Simulation summary

low-density a-InGaZnO4 model with ρ = 5.53 g·cm⁻³, Ga atom (bonded to 4 O; 3.46 Å from the defect) at an O vacancy holding one H (charge +1; as H on metal; the missing O was bonded to 2 In and 1 Zn; nearest metals In at 1.9 Å, In at 2.0 Å, In at 3.2 Å, Zn at 3.4 Å and In at 3.4 Å) by LAK on r2SCAN geometries (remark: such values missed their lab check; a learned potential made the glass; includes a lasting rearrangement of the glass) => ⁷¹Ga NMR quadrupolar coupling parameter C_Q -15.3 MHz